Compound  System  Method  Remark  Result
GaF3 + SiH2Cl2 → Ga(SiHCl2)F2 + HF (silylation, gas phase)  -  ωB97M-V//ωB97X-D3(BJ)  -  Eckart tunneling factor at the highest transition state (100 °C) 3.2; Eckart tunneling factor at the highest transition state (200 °C) 2; Eckart tunneling factor at the highest transition state (300 °C) 1.6; Eckart tunneling factor at the highest transition state (400 °C) 1.4
WCl5 + N2H4 → W(NH2NH)Cl4 + HCl (gas-phase protonolysis)  -  ωB97M-V//ωB97X-D3(BJ)  -  Eckart tunneling factor at the highest transition state (100 °C) 1; Eckart tunneling factor at the highest transition state (200 °C) 1; Eckart tunneling factor at the highest transition state (300 °C) 1; Eckart tunneling factor at the highest transition state (400 °C) 1
Nb(CH3)3Cl2 + HCl → Nb(CH3)2Cl3 + CH4 (gas-phase protonolysis)  -  ωB97M-V//ωB97X-D3(BJ)  -  Eckart tunneling factor at the highest transition state (100 °C) 1.4; Eckart tunneling factor at the highest transition state (200 °C) 1.2; Eckart tunneling factor at the highest transition state (300 °C) 1.1; Eckart tunneling factor at the highest transition state (400 °C) 1.1
gas-phase oxidative addition Ru(C2H5)Cp(CO) + HI → RuH(C2H5)CpI(CO)  -  ωB97M-V//ωB97X-D3(BJ)  -  Eckart tunneling factor at the highest transition state (100 °C) 1.4; Eckart tunneling factor at the highest transition state (200 °C) 1.2; Eckart tunneling factor at the highest transition state (300 °C) 1.2; Eckart tunneling factor at the highest transition state (400 °C) 1.1
gas-phase ligand exchange Ir(acac)(cod) + Si2H6 → IrH(cod) + CH3C(O)CHC(CH3)OSiH2SiH3  acac: acetylacetonate, cod: 1,5-cyclooctadiene  ωB97M-V//ωB97X-D3(BJ)  -  Eckart tunneling factor at the highest transition state (100 °C) 1; Eckart tunneling factor at the highest transition state (200 °C) 1; Eckart tunneling factor at the highest transition state (300 °C) 1; Eckart tunneling factor at the highest transition state (400 °C) 1
gas-phase reaction MoCl5 + Si(NH2)4 → Mo(NH2)Cl4 + SiCl(NH2)3  second reactant: a molecular model of an amino group; surface modeled: silicon nitride  ωB97M-V//ωB97X-D3(BJ)  -  Eckart tunneling factor at the highest transition state (100 °C) 1; Eckart tunneling factor at the highest transition state (200 °C) 1; Eckart tunneling factor at the highest transition state (300 °C) 1; Eckart tunneling factor at the highest transition state (400 °C) 1
gas-phase reaction Mo(cyclo[CH2CHCHCHCHCHCH])(CO)2 + SiH3NHSiH3 → MoH(cyclo[CH2CHCHCHCHCHCH])(N(SiH3)2)(CO)2  second reactant: a molecular model of an imide bridge; surface modeled: silicon nitride  ωB97M-V//ωB97X-D3(BJ)  -  Eckart tunneling factor at the highest transition state (100 °C) 1; Eckart tunneling factor at the highest transition state (200 °C) 1; Eckart tunneling factor at the highest transition state (300 °C) 1; Eckart tunneling factor at the highest transition state (400 °C) 1
oxidative addition Co(CO)3(g) + H2(g) → CoH2(CO)3(g)  -  ωB97M-V//ωB97X-D3(BJ)  -  Eckart tunneling factor at the highest transition state (100 °C) 1.2; Eckart tunneling factor at the highest transition state (200 °C) 1.1; Eckart tunneling factor at the highest transition state (300 °C) 1.1; Eckart tunneling factor at the highest transition state (400 °C) 1
gas-phase protolysis Mo(N(CH3)2)4 + CH3OH → Mo(N(CH3)2)3(CH3O) + HN(CH3)2  -  ωB97M-V//ωB97X-D3(BJ)  -  Eckart tunneling factor at the highest transition state (100 °C) 1.7; Eckart tunneling factor at the highest transition state (200 °C) 1.4; Eckart tunneling factor at the highest transition state (300 °C) 1.3; Eckart tunneling factor at the highest transition state (400 °C) 1.2
the gas-phase silylation Al(CH3CH(CH3)O)(CH3)2 + Si2H6 → Al(CH3CH(CH3)O)(SiH3)(CH3) + SiH3CH3  -  ωB97M-V//ωB97X-D3(BJ)  -  Eckart tunneling factor at the highest transition state (100 °C) 1.1; Eckart tunneling factor at the highest transition state (200 °C) 1; Eckart tunneling factor at the highest transition state (300 °C) 1; Eckart tunneling factor at the highest transition state (400 °C) 1
the gas-phase reaction MoO2Br2 + Si(CH3)(OSiH3)3 → MoO2(CH3)Br + SiBr(OSiH3)3  second reactant: a molecular model of a methyl; surface modeled: a low-k organosilicate  ωB97M-V//ωB97X-D3(BJ) (ωB97X-V for some structures)  another of the model's groups binds in the highest saddle, which may lie too low  Eckart tunneling factor at the highest transition state (100 °C) 1; Eckart tunneling factor at the highest transition state (200 °C) 1; Eckart tunneling factor at the highest transition state (300 °C) 1; Eckart tunneling factor at the highest transition state (400 °C) 1
gas-phase reaction SiCl3(CH2CH2CH3) + Si(CH3)(OSiH3)3 → SiCl2(CH3)(CH2CH2CH3) + SiCl(OSiH3)3  second reactant: a molecular model of a methyl; surface modeled: a low-k organosilicate  ωB97M-V//ωB97X-D3(BJ)  -  Eckart tunneling factor at the highest transition state (100 °C) 1; Eckart tunneling factor at the highest transition state (200 °C) 1; Eckart tunneling factor at the highest transition state (300 °C) 1; Eckart tunneling factor at the highest transition state (400 °C) 1
gas-phase reaction MoO2Br2 + SiH(NH2)3 → MoH(O)2Br + SiBr(NH2)3  second reactant: a molecular model of a hydride on nitride; surface modeled: silicon nitride  ωB97M-V//ωB97X-D3(BJ) (ωB97X-V for some structures)  another of the model's groups binds in the highest saddle, which may lie too low  Eckart tunneling factor at the highest transition state (100 °C) 1; Eckart tunneling factor at the highest transition state (200 °C) 1; Eckart tunneling factor at the highest transition state (300 °C) 1; Eckart tunneling factor at the highest transition state (400 °C) 1
the gas-phase abstraction Si(CH3)4 + OH → Si(CH2)(CH3)3 + H2O  -  ωB97M-V//ωB97X-D3(BJ)  -  Eckart tunneling factor at the highest transition state (100 °C) 1.1; Eckart tunneling factor at the highest transition state (200 °C) 1.1; Eckart tunneling factor at the highest transition state (300 °C) 1.1; Eckart tunneling factor at the highest transition state (400 °C) 1
gas-phase reaction Ru(chd)(CO)2 + Si(OH)(OSiH3)3 → RuH(OSi(OSiH3)3)(chd)(CO)2  second reactant: a molecular model of a lone silanol; surface modeled: silica; chd: 1,3-cyclohexadiene  ωB97M-V//ωB97X-D3(BJ)  -  Eckart tunneling factor at the highest transition state (100 °C) 2.7; Eckart tunneling factor at the highest transition state (200 °C) 1.8; Eckart tunneling factor at the highest transition state (300 °C) 1.5; Eckart tunneling factor at the highest transition state (400 °C) 1.3
Al(CH3)2Cl + SiH2Cl2 → Al(SiHCl2)(CH3)Cl + CH4 (silylation, gas phase)  -  ωB97M-V//ωB97X-D3(BJ)  -  Eckart tunneling factor at the highest transition state (100 °C) 4.7; Eckart tunneling factor at the highest transition state (200 °C) 2.4; Eckart tunneling factor at the highest transition state (300 °C) 1.7; Eckart tunneling factor at the highest transition state (400 °C) 1.5
gas-phase oxidative addition MoCp2 + Si2H6 → Mo(SiH3)2Cp2  -  ωB97M-V//ωB97X-D3(BJ)  -  Eckart tunneling factor at the highest transition state (100 °C, triplet path) 1; Eckart tunneling factor at the highest transition state (200 °C, triplet path) 1; Eckart tunneling factor at the highest transition state (300 °C, triplet path) 1; Eckart tunneling factor at the highest transition state (400 °C, triplet path) 1
gas-phase ligand-exchange reaction GeCl4 + AlH3 → GeHCl3 + AlH2Cl  -  ωB97M-V//ωB97X-D3(BJ)  -  Eckart tunneling factor at the highest transition state (100 °C) 1; Eckart tunneling factor at the highest transition state (200 °C) 1; Eckart tunneling factor at the highest transition state (300 °C) 1; Eckart tunneling factor at the highest transition state (400 °C) 1
gas-phase reaction HfCl4 + cyclo[OSiH2OSiH2] → Hf(OSiH2OSiH2Cl)Cl3  second reactant: a molecular model of a siloxane ring of two Si; surface modeled: silica  ωB97M-V//ωB97X-D3(BJ)  -  Eckart tunneling factor at the highest transition state (100 °C) 1; Eckart tunneling factor at the highest transition state (200 °C) 1; Eckart tunneling factor at the highest transition state (300 °C) 1; Eckart tunneling factor at the highest transition state (400 °C) 1
TiF4 + N2H4 → Ti(NH2NH)F3 + HF (gas-phase protonolysis)  -  ωB97M-V//ωB97X-D3(BJ)  -  Eckart tunneling factor at the highest transition state (100 °C) 1; Eckart tunneling factor at the highest transition state (200 °C) 1; Eckart tunneling factor at the highest transition state (300 °C) 1; Eckart tunneling factor at the highest transition state (400 °C) 1
oxidative addition MoI4(g) + SiH4(g) → MoH(SiH3)I4(g)  -  ωB97M-V//ωB97X-D3(BJ)  -  Eckart tunneling factor at the highest transition state (100 °C, singlet path) 1; Eckart tunneling factor at the highest transition state (200 °C, singlet path) 1; Eckart tunneling factor at the highest transition state (300 °C, singlet path) 1; Eckart tunneling factor at the highest transition state (400 °C, singlet path) 1
homogeneous gas reaction MoBr4 + H → MoBr3 + HBr (abstraction by H)  -  ωB97M-V//ωB97X-D3(BJ)  -  Eckart tunneling factor at the highest transition state (100 °C) 1.8; Eckart tunneling factor at the highest transition state (200 °C) 1.4; Eckart tunneling factor at the highest transition state (300 °C) 1.3; Eckart tunneling factor at the highest transition state (400 °C) 1.2
gas-phase reaction Al(CH3)3 + Si(OH)(CH3)(OSiH3)2 → Al(OSi(CH3)(OSiH3)2)(CH3)2 + CH4  second reactant: a molecular model of a silanol beside a methyl; surface modeled: a low-k organosilicate  ωB97M-V//ωB97X-D3(BJ)  -  Eckart tunneling factor at the highest transition state (100 °C) 1; Eckart tunneling factor at the highest transition state (200 °C) 1; Eckart tunneling factor at the highest transition state (300 °C) 1; Eckart tunneling factor at the highest transition state (400 °C) 1
the gas-phase protolysis Pt(CH3)2(cod) + HCl → Pt(CH3)(cod)Cl + CH4  cod: 1,5-cyclooctadiene  ωB97M-V//ωB97X-D3(BJ)  -  Eckart tunneling factor at the highest transition state (100 °C) 2.2; Eckart tunneling factor at the highest transition state (200 °C) 1.6; Eckart tunneling factor at the highest transition state (300 °C) 1.4; Eckart tunneling factor at the highest transition state (400 °C) 1.3
insertion WF6(g) + SiF2(g) → W(SiF3)F5(g)  -  ωB97M-V//ωB97X-D3(BJ) (ωB97X-V for some structures)  -  Eckart tunneling factor at the highest transition state (100 °C) 1; Eckart tunneling factor at the highest transition state (200 °C) 1; Eckart tunneling factor at the highest transition state (300 °C) 1; Eckart tunneling factor at the highest transition state (400 °C) 1
gas-phase protolysis MoH2Cp2 + N2H4 → MoH(NH2NH)Cp2 + H2  -  ωB97M-V//ωB97X-D3(BJ)  -  Eckart tunneling factor at the highest transition state (100 °C) 1.1; Eckart tunneling factor at the highest transition state (200 °C) 1.1; Eckart tunneling factor at the highest transition state (300 °C) 1; Eckart tunneling factor at the highest transition state (400 °C) 1
gas-phase reaction MoO2Br2 + SiF(OSiH3)3 → MoO2BrF + SiBr(OSiH3)3  second reactant: a molecular model of a fluoride; surface modeled: silica  ωB97M-V//ωB97X-D3(BJ)  -  Eckart tunneling factor at the highest transition state (100 °C) 1; Eckart tunneling factor at the highest transition state (200 °C) 1; Eckart tunneling factor at the highest transition state (300 °C) 1; Eckart tunneling factor at the highest transition state (400 °C) 1
the gas-phase ligand exchange WOF4 + SiH2Cl2 → WOClF3 + SiH2ClF  -  ωB97M-V//ωB97X-D3(BJ)  -  Eckart tunneling factor at the highest transition state (100 °C) 1; Eckart tunneling factor at the highest transition state (200 °C) 1; Eckart tunneling factor at the highest transition state (300 °C) 1; Eckart tunneling factor at the highest transition state (400 °C) 1
the gas-phase silylation IrH(CO)4 + Si2H6 → Ir(SiH3)(CO)4 + SiH4  -  ωB97M-V//ωB97X-D3(BJ)  -  Eckart tunneling factor at the highest transition state (100 °C) 1.5; Eckart tunneling factor at the highest transition state (200 °C) 1.3; Eckart tunneling factor at the highest transition state (300 °C) 1.2; Eckart tunneling factor at the highest transition state (400 °C) 1.1
the gas-phase ligand exchange Rh(C2H4)2(acac) + Al(CH3)3 → Rh(C2H4)2(CH3) + Al(acac)(CH3)2  acac: acetylacetonate  ωB97M-V//ωB97X-D3(BJ)  -  Eckart tunneling factor at the highest transition state (100 °C) 1; Eckart tunneling factor at the highest transition state (200 °C) 1; Eckart tunneling factor at the highest transition state (300 °C) 1; Eckart tunneling factor at the highest transition state (400 °C) 1
SiHCl3 + N2H4 → SiHCl2NHNH2 + HCl (gas-phase protonolysis)  -  ωB97M-V//ωB97X-D3(BJ)  -  Eckart tunneling factor at the highest transition state (100 °C) 1; Eckart tunneling factor at the highest transition state (200 °C) 1; Eckart tunneling factor at the highest transition state (300 °C) 1; Eckart tunneling factor at the highest transition state (400 °C) 1
the gas-phase protolysis MoO2F2 + HI → MoO2FI + HF  -  ωB97M-V//ωB97X-D3(BJ)  -  Eckart tunneling factor at the highest transition state (100 °C) 1.5; Eckart tunneling factor at the highest transition state (200 °C) 1.3; Eckart tunneling factor at the highest transition state (300 °C) 1.2; Eckart tunneling factor at the highest transition state (400 °C) 1.1